r²SCAN gives Ga3Ta5 (space group #140) a net magnetic moment μ of 0.00 μ_B/atom.